First-principles data

r²SCAN+U predicts that SnV2(P2O7)2 (space group P1, no. 1) has an electron effective mass of 16.00 electron masses.
DFT-r2SCAN predicts that Ag3AsSe3 (space group R3c) has an electron effective mass of 0.44 electron masses.
r²SCAN+U gives BaSrCoWO6 (space group R3m) an electron effective mass of 1.90 electron masses.
DFT-r2SCAN predicts that LiSrAlF6 (LiSAF) has an electron effective mass of 0.59 electron masses.
r²SCAN+U predicts that TaV2O6 (space group P1, no. 1) has an electron effective mass of 4.50 electron masses.
DFT-r2SCAN predicts that half-Heusler TiCoAs has an electron effective mass of 2.40 electron masses.
DFT-r2SCAN gives Rb3Li2AuF9 (space group P-3m1, no. 164) an electron effective mass of 7.80 electron masses.
DFT-r2SCAN predicts that ZnTeO3 (space group Pbca, no. 61) has an electron effective mass of 1.70 electron masses.
r²SCAN+rVV10 predicts that (NH4)2C4O4 (space group P21/c, no. 14) has an electron effective mass of 5.80 electron masses.
r²SCAN+rVV10 gives Cd4MnS5 (space group R3m, no. 160) an electron effective mass of 0.20 electron masses.
r²SCAN+rVV10 predicts that K2PaUS6 (space group P4/mmm, no. 123) has an electron effective mass of 4.40 electron masses.
DFT-r2SCAN predicts that Na3SeF (space group Pm-3m, no. 221) has an electron effective mass of 0.30 electron masses.
r²SCAN+rVV10 gives CaAl4Se7 (space group Pmn21) an electron effective mass of 0.49 electron masses.
r²SCAN+rVV10 gives SrMnGe2S6 (space group C2/c, no. 15) an electron effective mass of 3.30 electron masses.
DFT-r2SCAN predicts that NaSrYH6 (space group P3, no. 143) has an electron effective mass of 0.92 electron masses.
r²SCAN+rVV10 predicts that Zn(NH3)CO3 (space group Pna21, no. 33) has an electron effective mass of 0.61 electron masses.
r²SCAN+rVV10 predicts that Li2NpPuBr8 (space group P-1, no. 2) has an electron effective mass of 17.00 electron masses.
r²SCAN+rVV10 predicts that Rb2Na2ThS4 (space group C2/m) has an electron effective mass of 1.10 electron masses.
DFT-r2SCAN gives Li3US4 (space group P2/c, no. 13) an electron effective mass of 36.00 electron masses.
DFT-r2SCAN predicts that Ba2GeO4 (space group P21/c) has an electron effective mass of 0.46 electron masses.
DFT-r2SCAN predicts that Sr17Ge6N14 (space group P-1) has an electron effective mass of 0.22 electron masses.
r²SCAN+rVV10 gives SrGa4Se7 (space group Pmn21, no. 31) an electron effective mass of 0.43 electron masses.
DFT-r2SCAN predicts that ZnSnGe2O6 (space group C2/c, no. 15) has an electron effective mass of 1.10 electron masses.
r²SCAN+rVV10 predicts that C8H10O4 (space group P21/c) has an electron effective mass of 2.70 electron masses.
DFT-r2SCAN gives Na4PrEr3S8 (space group R-3m, no. 166) an electron effective mass of 0.61 electron masses.
r²SCAN+U predicts that Mg2FeTaO6 (space group P21/m, no. 11) has an electron effective mass of 14.00 electron masses.
r²SCAN+rVV10 predicts that C22H24N4O4Zn (space group P-1) has an electron effective mass of 8.20 electron masses.
r²SCAN+U gives LaMnPoO6 (space group C2/c, no. 15) an electron effective mass of 1.50 electron masses.
DFT-r2SCAN gives Cs2KHfOF5 (space group I4mm, no. 107) an electron effective mass of 0.49 electron masses.
r²SCAN+rVV10 predicts that Cu2MnSnTeSe3 (space group Cm) has an electron effective mass of 0.12 electron masses.
r²SCAN+rVV10 predicts that C14H18N2O4S (space group P-1, no. 2) has an electron effective mass of 5.50 electron masses.
r²SCAN+rVV10 predicts that C14H18Br2I2N2 (space group P-1, no. 2) has an electron effective mass of 45.00 electron masses.